Formula  Space group  Case  Method  Remark  Result
strontium palladium silicide SrPdSi  No. 198  -  SCAN+rVV10  -  D(E) averaged from about 0.4 eV below to about 0.4 eV above EF 0.277 states/eV per atom
iridium bismuth antimonide IrBiSb  No. 14  -  rev-vdW-DF2  doubtful: the gap is so narrow that the bands may be crossed or inverted  computed smallest direct gap 0.398 eV
Bi2Sb2S3Se3  -  Sn incorporated on the Sb sublattice (Sn(Sb)) (6-fold site) in a sheet, substituted fraction x = 1/12  HSE06  doubtful: it includes the strain energy of another functional's geometry  substitution energy -0.10 eV
Cu6As2PS7  No. 6  dopants on mutually distant sites  r2SCAN  -  D(E) averaged from about 0.4 eV below to about 0.4 eV above EF 0.302 states/eV per atom; defect–defect interaction energy (negative if attractive) -0.100 eV
BiSrNO5  No. 1  Sn incorporated on the Bi sublattice (Sn(Bi)), substituted fraction x = 1/4  vdW-DF2  doubtful: it includes the strain energy of another functional's geometry  substitution energy 0.41 eV
ZrCu2SSeTe  No. 12  -  PET-OMAD-S+D3(BJ) (machine-learned potential)  without LO-TO splitting  maximum zone-center phonon frequency (no LO-TO splitting) 337 cm⁻¹
Na2LiAu3 intermetallic  No. 194  -  r²SCAN+SOC  -  D(E) averaged from about 0.4 eV below to about 0.4 eV above EF 0.248 states/eV per atom
La5NO2Se4  C2/m  -  r2SCAN  -  directional harmonic mean hole mass ⟨1/mh*⟩⁻¹ 2.165 m_0